1. magnesium aluminate spinel, silicon at an interstitial site (Siᵢ): r²SCAN (remark: the guest may have taken a host atom's site) Bader charge of the Si atom (defect charge +4) 3.32 e
2. rhombohedral barium titanate, silicon substitutional on barium (SiBa): r²SCAN Bader charge of the Si atom (defect charge +2) 3.25 e, Bader charge of the Si atom (defect charge 0) 1.75 e